Simulation summary

tetragonal Cr₂Rh₃ (I4/mmm); DFT-r2SCAN; enthalpy of formation 0.06 eV per atom
orthorhombic Rb₂UO₄ (Cmmm); DFT-r2SCAN; harmonic mean of the directional hole effective masses 3.173 m_e
PbMnWO6 (P312), on the lattice of BaMnWO6; vdW-DF-C09; magnetization M 0.33 μ_B/atom
tetragonal Y₂Co₅P₂ (P4/mmm); WC; calculated energy gap 0.00 eV
tetragonal FeCo₂InN (P4/mmm); DFT-HSE06 (remark: doubtful); lowest zone-centre optic mode frequency (negative when imaginary) 147.9 cm⁻¹
trigonal Ga₄P₂AsSb (P3m1), biaxially strained by +1.5% in the (0001) plane; N12; ΔE vs. the undeformed cell 4.670 meV/atom; mean in-plane stress (negative in compression) 2.366 GPa
tetragonal Mg₃Cu₄Ga (I4/mmm); DFT-HSE06; calculated energy gap 0.00 eV
tetragonal V₆WCr (P4/mmm); DFT (LDA); calculated energy gap 0.00 eV
orthorhombic Ti₂MoGe₂Si₄ (C222); PET-OMAD-S (machine-learned potential); compression modulus 149 GPa
tetragonal Ta₆CuAu (P4/mmm), keeping the Ta₆AgAu lattice; DFT-PBEsol; calculated energy gap 0.00 eV
orthorhombic C₁₀H₄F₂O₂Se (Pnma); rVV10; CBM effective mass 2.28 m_e
rhombohedral Pd₃TeSe₅ (R3); PBEsol+DMFT; long-time d-shell moment in the paramagnet (maximum over sites) 0.028 μ_B; max. instantaneous d moment 0.926 μ_B; m*/m_band 1.033